First-principles data

compound  symmetry  case  experiment  method  result
GeSiN2O  Cm  Al_Si center, 1 in 6  -  PBE  total spin magnetic moment of the cell 0.998 μB; largest atomic spin magnetic moment 0.158 μB
NaTiWO4  P3m1  free-standing 2D crystal, 1 layer  -  LDA  density of states N(E) averaged over approximately EF ± 0.2 eV 0.507 states/eV per atom; degree of spin polarisation around EF 27.89 %; largest atomic spin magnetic moment 0.506 μB
Cs2PtI6  Fm-3m  -  -  PET-MAD-S 1.6 (machine-learned potential)  heat of formation -1.14 eV/atom
Ti3GeN4O2  P1  -  -  PBEsol  ρ 3.176 g/cc; mean nearest-neighbor separation 1.824 Å; lattice parameter a 5.355 Å; unit-cell edge length b 5.802 Å; unit-cell edge length c 5.828 Å; mean Ti–neighbor distance (4 nearest neighbors) 1.884 Å
MgSn2Br6  P-31m  V_Br (q = 0) center, 27-atom cell  -  PBEsol  average nearest-neighbor outward relaxation at the defect site -0.210 Å; maximum atomic displacement in the host lattice 0.476 Å
TaMo3S6Te2  P-6m2  V_S (q = 0) center (site 2 of 3), 36-atom cell  -  LDA  density of states N(E) averaged over approximately EF ± 0.4 eV 0.193 states/eV per atom
SrFCl  P63/mmc  -  -  PBEsol  heat of formation -3.25 eV/atom
CdZn4S4Se  Cm  neutral Cd-on-Zn antisite (site 3 of 4), 30-atom cell, from the pure elements  -  PET-OMat-S (machine-learned potential)  defect formation energy 0.37 eV
Mo  Im-3m  (311) surface, 6.6 Å film  Mo (Im-3m): mean surface energy = 1.96 J/m² (solid at melting point)  spline MEAM (force field)  γ_surf 3.07 J/m^2
ordered Cs0.25K0.75Cl  R-3m  (11-20) facet, 9.2 Å film  -  WC  VBM depth below vacuum 5.45 eV
ordered In0.75Al0.25N  Pm  In_Al (q = 0) center, 32-atom cell  -  PBE0@PBE  calculated largest energy gap near the Fermi level 1.891 eV; calculated HOMO-LUMO energy gap ΔEHL 1.891 eV
Mg2ZnO3  P21/m  -  -  r²SCAN  lattice parameter a 5.167 Å; unit-cell edge length b 2.989 Å; unit-cell edge length c 7.313 Å
boron subarsenide (B6As)  -  C_B center (next to 1 As and 5 B), 4.17% C  -  PBE  lattice parameter a 6.128 Å; unit-cell edge length c 11.97 Å; ⟨dNN⟩ (dopant site, 6-fold coordination) 1.793 Å; relative change in volume per atom -0.463 %
Ti6CN5  P2/m  C_N (q = 0) center (site 3 of 3), 24-atom cell  -  PBEsol  average nearest-neighbor outward relaxation at the defect site -0.006 Å; maximum atomic displacement in the host lattice 0.015 Å
Na3In  I4/mmm  (100) facet, 9.7 Å film  -  PBEsol  mean nearest-neighbor separation 3.244 Å; slab thickness d between the centres of the outermost atoms 7.700 Å; minimum distance between any two atoms 3.191 Å
Tl4Ga4Se2TeS5  Pm  -  -  PBEsol  volume 24.5 Å^3/atom